When La3GaGe (space group Pmmn) is calculated with r2SCAN, the ε_2^inter(3 eV) is 9.8 and the ε_2^inter(5 eV) is 8.8.
We ran r2SCAN on LiMgHf2Rh4 (space group R-3m) and found that its ε_2^inter(0.5 eV) is 44, its ε_2^inter(0.75 eV) is 64, its ε_2^inter(1 eV) is 57, its ε_2^inter(1.25 eV) is 35, its ε_2^inter(1.5 eV) is 25 and its ε_2^inter(2 eV) is 9.9.
We ran r2SCAN on Ca4Ag2Au (space group R-3m) and found that its ε_2^inter(0.5 eV) is 87, its ε_2^inter(0.75 eV) is 72, its ε_2^inter(1 eV) is 34, its ε_2^inter(1.25 eV) is 20, its ε_2^inter(1.5 eV) is 10 and its ε_2^inter(2 eV) is 4.7.
When ScCoSi2 (space group Pnma) is calculated with r2SCAN, the ε_2^inter(3 eV) is 17 and the ε_2^inter(5 eV) is 13.
When K3Cd4F12 (space group Im-3) is calculated with r2SCAN, the ε_2^inter(3 eV) is 0.03 and the ε_2^inter(5 eV) is 0.00.
When Ni2Te3 (space group R-3m) is calculated with r2SCAN+rVV10, the ε_2^inter(0.5 eV) is 82, the ε_2^inter(0.75 eV) is 59, the ε_2^inter(1 eV) is 49, the ε_2^inter(1.25 eV) is 35, the ε_2^inter(1.5 eV) is 30 and the ε_2^inter(2 eV) is 16.
When Pd8Si2Te (space group C2/m) is calculated with r2SCAN, the ε_2^inter(0.5 eV) is 73, the ε_2^inter(0.75 eV) is 50, the ε_2^inter(1 eV) is 30, the ε_2^inter(1.25 eV) is 23, the ε_2^inter(1.5 eV) is 22 and the ε_2^inter(2 eV) is 17.
When Sc5CS4 (space group I4/m) is calculated with r2SCAN, the ε_2^inter(3 eV) is 4.9 and the ε_2^inter(5 eV) is 7.4.